Simulation summary

formula & case & method & remark & ¹¹⁵In NQCC (C_Q) [MHz] & EFG asymmetry parameter η \\
\hline
amorphous In-Ga mixed oxide with a molar In-to-Ga ratio of 2:1 & In atom (bonded to 5 O; to 6 O without the defect; 2.52 Å from the defect) at an O vacancy (charge +2; the missing O was bonded to 2 In and 1 Ga; nearest metals Ga at 2.0 Å, In at 2.0 Å, In at 2.5 Å, In at 3.4 Å and In at 3.4 Å) & r2SCAN & such values missed their lab check, which had only other elements; a learned potential made the glass & 285 & 0.76 \\